Computed values

Within r²SCAN, HfNbMn3Al (space group No. 186) is found to have a formation energy of -0.24 eV per atom.
Within r²SCAN, AgAlO2 (space group No. 10) is found to have a formation energy of -1.95 eV per atom.
Within r2SCAN+rVV10, KNaNb2O4 (space group P-3m1) is found to have a formation energy of -2.47 eV per atom.
In9B (space group No. 2) was studied in r²SCAN, where its formation energy equals 0.03 eV per atom.